Simulation summary

| Crystal | Symmetry | Functional | Result |
|---|---|---|---|
| Ba3Br5Cl | C2/c, #15 | HSE | calculated band gap 5.84 eV |
| ScRuPtZn | Pmmm, #47 | r²SCAN | mean Bader charge (Sc) 1.59 e; mean Bader charge (Ru) -0.71 e; mean Bader charge (Pt) -1.19 e; mean Bader charge (Zn) 0.32 e |
| Bi2MnBr8 | C2/m, #12 | r²SCAN+U+rVV10 | sizes of spin moments (with spin-orbit coupling, Mn) 4.55 μB; net spin moment (with spin-orbit coupling) 5.00 μB per formula unit |
| RbGd2CuSeS3 | Cmcm, #63 | r²SCAN | Neel temperature 8.8 K; mean field temperature 14 K; Curie Weiss temperature -18 K; magnon bandwidth 1.1 meV; fastest magnon speed 0.55 km/s; slowest magnon speed 0.35 km/s |